Calculated properties

compound, symmetry, case, functional, result
rhombohedral ordered W₀.₈₇₅Mo₀.₁₂₅(101̄0) surface, R3̄m, -, r2SCAN meta-GGA, surface energy 3.65 J/m^2
monoclinic ordered Ba₀.₅Sr₀.₅PtO₃, P2₁/m, -, r2SCAN meta-GGA, modulus of rigidity (G) 39 GPa; E-modulus 101 GPa
triclinic CsZn₄Ga₅Se₁₂, P1, -, HSE06 hybrid DFT, "calculated smallest direct band-gap energy Eg,dir 2.53 eV; calculated band gap with SOC 2.41 eV"
orthorhombic BeSiN2, Pna21, interstitial Ne, "the study of a defect (r2SCAN, against HSE06's band edges)", mid-gap defect formation energy in the most favourable chemical-potential limit 6.91 eV; interstitial formation energy at mid-gap (elemental reference) 6.91 eV